formula, space group, method, Cr 3d electron count per atom (filled states), centre of gravity of the occupied Cr 3d states with respect to the top of the valence band [eV], Sb 5s electron count per atom (filled states), centre of gravity of the occupied Sb 5s states with respect to the top of the valence band [eV], Sb 5p electron count per atom (filled states), Te 5s electron count per atom (filled states)
monoclinic Na3Cr2SbTe6, C2/m, r²SCAN+rVV10, 4.8, -2.37, 1.9, -8.77, 2.6, 1.8